Computed values

Hf4BN2 [R-3m, No. 166], (10-17) surface by the study of adsorption in HSE06+D4 (starting from r2SCAN's structures) -> adsorption energy ΔE_H calculated with HSE06+D4 -1.73 eV
InAl2As3 [Cc, No. 9], (010) surface by RPBE -> energy of hydrogen adsorption with the revised Perdew–Burke–Ernzerhof (RPBE) functional 0.65 eV
Y5HfN6 [C2/m, No. 12] by r2SCAN+rVV10 -> net spin moment 0.00 Bohr magnetons per atom
Y5ScN6 [C2/m], atoms: as cut by G0W0@r2SCAN -> computed E_g^QP (G₀W₀) 1.12 eV
ordered Mg0.25Cd0.75S [Pmn2_1, No. 31], (210) surface by r²SCAN -> E_surf 0.47 J m⁻²
Zr2CTe [R3m] by r²SCAN -> mass density 7.34 g cm⁻³, formation energy with respect to competing phases 19 meV per atom, energy of cohesion 6.35 eV/atom, N(E_F) 0.18 per eV per atom
Cu2Zn [P-3m1] by r2SCAN+D4 -> modulus of elasticity in shear 48 GPa, Young's modulus 131 GPa; vs experiment: Cu2Zn (phase not stated): Young's modulus 99.665 GPa (transverse vibrations)
Sc6CoTe2 [P-62m, No. 189] by r²SCAN -> mass density 4.96 g cm⁻³, formation energy with respect to competing phases -8 meV per atom, energy of cohesion 4.41 eV/atom, N(E_F) 0.68 per eV per atom